According to r²SCAN, MnGe4Te5 [P3m1] has a calculated least direct gap of 0.36 eV. At the r²SCAN level, CCeGa$_2$Mn$_2$ [P4/mmm] shows a net moment of 0.00 μB/atom. At the r²SCAN level, CdS2O7 [P-1] shows a density of 3.24 g/cm³, an energy above competing phases of 9 meV/atom and a cohesive energy of 4.09 eV/atom. According to r²SCAN, BaCuO$_2$ [I4/mmm] has an energy of formation of -1.79 eV/atom. At the r2SCAN+rVV10 level, FeH$_2$O$_4$V [P2$_1$] shows a density of 3.97 g/cm³ and a cohesive energy of 5.00 eV/atom. At the r²SCAN level, AgNaS [P4/nmm] shows a density of 4.59 g/cm³, an energy above competing phases of 15 meV/atom and a cohesive energy of 3.03 eV/atom. According to r2SCAN+D4, Cl$_2$N$_2$S$_3$ [P2$_1$] has a volume of 21.4 Å³/atom. According to r²SCAN, Be$_5$Cl$_6$F$_4$ [I-4] has an energy of formation of -2.38 eV/atom. According to r²SCAN, HfFeSb [F-43m] has an energy of formation of -0.33 eV/atom. At the r²SCAN level, B$_4$CoTh [Cmmm] shows a largest atomic moment of 1.40 μB, a magnetisation of 0.00 T, a size of the spin polarisation at Fermi level of 0.0 % and a lead of parallel spins over the best other order of -45 meV per magnetic atom. According to r²SCAN, B$_2$Ir$_5$NiSc$_2$ [P4/mbm] (non-spin-polarized) has an energy of formation of -0.74 eV/atom. According to r²SCAN, BeMgS$_2$ [I-42d] has a shear modulus of 36 GPa and a Young's modulus of 93 GPa.